reactant complex of the gas-phase ligand exchange AlHF2 + AlH3 → AlH2F + AlH2F, singlet state
functional: ωB97X-D3(BJ)
aluminum–fluorine distance for the bond that the reaction forms: 3.65 angstrom
Mayer bond order of the Al–F bond formed in the reaction: 0.00